Simulation summary

Crystal & Symmetry & Case & Method & Remark & Result \\
\hline
interstitial Li in amorphous W50Si20N30 & - & initially placed in the largest voids and relaxed, averaged over sites & r2SCAN & not checked against measurements; a learned potential made the glass & solution energy referenced to bulk Li -0.57 eV \\
ZnO:Cd (P6₃mc) with [Cd] = 5.9×10²⁰ cm⁻³ (1.39% of Zn sites) & - & periodically doped with neutral impurities, r2SCAN cell parameters from before doping, excluding SOC & r2SCAN & not checked against measurements & VBM shift upon doping, with host-core alignment 0.008 eV; unfolded spectral weight of the valence band maximum 99 %; Cd contribution to the valence band maximum 0.4 %; CBM shift upon doping, with host-core alignment -0.015 eV; spectral weight retained by the conduction band edge 100 %; atom-projected weight of Cd at the conduction band edge EC 1.7 % \\
zinc-blende AlP & F-43m & Ru on Al's site, charge +1, no free-carrier scattering & HSE06 (partly with r2SCAN force constants) + T-matrix and Boltzmann transport & the same calculation in r2SCAN missed its lab check on dopants that give free carriers; the defect's scattering is probably a little low & critical defect concentration for a 10% drop in κL at 300 K 5.7e+18 cm^-3; critical defect concentration for a 50% drop in κL at 300 K 8.4e+19 cm^-3 \\
interstitial hydrogen near the interface between Al2O3 and Si(001) & - & 6.3 Å into the amorphous Al2O3 from interface 1, the upper (001) face of Si against Al2O3, bonded to 1 O at charge +1, bonded to 2 Al at charge -1 & HSE06 & one site in one model & net magnetic moment (spin only) in charge state +1 0.00 Bohr magnetons; nearest-neighbour distance of the H atom (H–O), q = +1 1.006 Å; Q(H) from IAO analysis, charge state +1 0.38 e \\
reaction Mo(CH2CHCH2)Cp(CO)2* → MoCp(CO)2* + CH2CHCH2* on Mo(321) precovered with 6.6 CO per nm² & - & 1.67 nm² of surface per periodic cell & harmonic transition-state theory on r2SCAN+rVV10//rev-vdW-DF2 & the same calculation in rev-vdW-DF2 missed its lab check on clean surfaces' barriers; the barrier may be far too high, as the path may not begin at the reactant's lowest pose; any barrier to entering the layer is left out; the saddle is mainly another motion than the bond's breaking; may be too fast, as any rise to the separated fragments isn't counted & common logarithm of the reaction probability per surface collision from the gas phase at 300 °C, layer blocking not included 0.0 \\
BN & F-43m & As at an interstitial site, minimum-energy geometry along the jump path & HSE06 & a rival form or path lies close; not checked against measurements & lowest eigenvalue of the elastic dipole tensor in charge state -1, with the Fermi level at the VBM (positive for lattice expansion) 46.8 eV; intermediate principal value of the elastic dipole tensor (positive = expansive) for charge state -1, Fermi level at the VBM 51.8 eV; maximum eigenvalue of the elastic dipole tensor Pij for q = -1 and EF = E_VBM (positive = expansive) 82.8 eV \\
amorphous oxide with a metal composition of In:Ga:Zn = 1:1:4 & - & O atom (bonded to 2 In and 1 Zn; 3.01 Å from the defect) at an O vacancy with one H 3.0 Å away (charge -1; as H on metal; the missing O was bonded to 1 In and 2 Zn; the metals nearest to the vacant site are In at 1.5 Å, Zn at 1.7 Å, Zn at 2.6 Å, Ga at 3.1 Å and Zn at 3.1 Å) & r2SCAN & such values missed their lab check; a learned potential made the glass; metals trap two of the electrons, and in HSE06 such forms are almost never as stable as charge +1 & ¹⁷O quadrupole coupling constant (C_Q) 4.97 MHz; ηQ 0.60 \\
the reaction TiCl4(g) + 2 Si3H8(g) → TiSi2(s) + 2 SiCl2(g) + 4 H2(g) + 2 SiH4(g) & - & - & optB88-vdW//rev-vdW-DF2 & this method missed its lab check, putting depositions too far uphill & reaction energy (electronic) 2.48 eV; Gibbs reaction energy at 200 °C, all gases at 1 bar each -0.40 eV; Gibbs reaction energy at 300 °C, all gases at 1 bar each -0.93 eV; Gibbs reaction energy at 400 °C, all gases at 1 bar each -1.46 eV \\